When a surface Ta atom (bonded to 4 N, and to Se of the adsorbate; 0.6 Å below the adsorbate-free surface's top heavy atom) beside reacted H2Se (split into HSe (on Ta) and H (on N)) on bare cubic TaN(100), distorted (coverage 0.65 per nm²) is calculated with r²SCAN on r²SCAN+rVV10 geometries (remark: the thin slab distorts; the surface is metastable, as it has a lower form; other products may be lower), the ground-state q_Bader(Ta) is 1.47 e and the Bader charge of Ta with the core hole (hole charge included) is 0.92 e.